Simulation summary

According to r²SCAN+rVV10, amorphous Si81Y14Al5 oxynitride with 19% N (remark: a learned potential made the glass; this method failed its lab check; its conductivities tend to be low) has a Allen-Feldman thermal conductivity at 300 K of 0.868 W/(m K) and a thermal diffusivity at 300 K of 0.451 mm²/s.
According to a learned potential, amorphous Ge21Ga11Se34.7Te33.3 has a density of 4.832 g/cm³, a number density of 31.346 atoms/nm³ and a mean coordination of 2.758.
According to r²SCAN+rVV10, amorphous Al58Mg21Ti21 oxide (remark: a learned potential made the glass) has an electronic dielectric constant of 3.32 and a static dielectric constant of 12.0.
According to r²SCAN+rVV10, amorphous Al$_{0.53}$Ba$_{0.47}$O$_{1.265}$ (remark: a learned potential made the glass) has a Cahill-Pohl minimum thermal conductivity at 300 K of 0.73 W/(m K), a Cahill-Pohl minimum thermal conductivity at high temperature of 0.79 W/(m K), a longitudinal speed of sound of 4.54 km/s and a transverse speed of sound of 2.35 km/s.
At the HSE level, a Ge atom occupying a Si site in amorphous Si–O (33.3 at.% Si and 66.7 at.% O) (site-to-site average) (remark: this method failed its lab check; a learned potential made the glass; HSE06 spreads holes too much in silica) shows an effective correlation energy U (charge -1) of -0.32 eV.
According to HSE, the C interstitial in amorphous La–O (40 at.% La and 60 at.% O) (site-to-site average) (remark: this method missed its lab check; a learned potential made the glass) has a vertical level above valence band (charge 0 to +1) of 1.77 eV, a vertical level below conduction band (charge 0 to +1) of 3.02 eV, a vertical level above valence band (charge 0 to -1) of 4.12 eV, a vertical level below conduction band (charge 0 to -1) of 0.61 eV, a vertical level above valence band (charge -1 to 0) of 2.10 eV and a vertical level below conduction band (charge -1 to 0) of 2.69 eV.
According to r²SCAN+rVV10, amorphous Si93Zr7 oxide (remark: a learned potential made the glass) has a harmonic heat capacity (500 K) of 0.912 J/(g K) and a harmonic heat capacity (600 K) of 0.972 J/(g K).
At the r²SCAN+rVV10 level, amorphous Al79Hf16Ta5 oxide (remark: a learned potential made the glass) shows a density of 4.94 g/cm³.
At the r²SCAN with HSE06's shift level, amorphous Si14As9Te71S6 (remark: a learned potential made the glass; this method failed a lab check: Tauc gap, between like materials) shows a calculated Tauc gap of 0.760 eV.